Calculated properties

| formula | system | theory | remark | ZPL energy for electron capture by the 0 charge state [eV] | Franck–Condon shift for electron capture at charge 0 [eV] | average vibrational quantum for electron capture by a centre of charge 0 [meV] | S (Huang–Rhys, lower bound) for e⁻ capture at q = 0 | classical CC-diagram barrier to nonradiative electron trapping by a defect of charge 0 [eV] | emission peak energy for radiative electron capture in charge state 0 [eV] |
|---|---|---|---|---|---|---|---|---|---|
| α-silicon nitride | La_Si, 6c Wyckoff site, 4 N neighbors, mean distance 1.74 Å | HSE | not checked against measurements | 3.87 | 1.00 | 91 | 11.0 | 2.05 | 2.87 |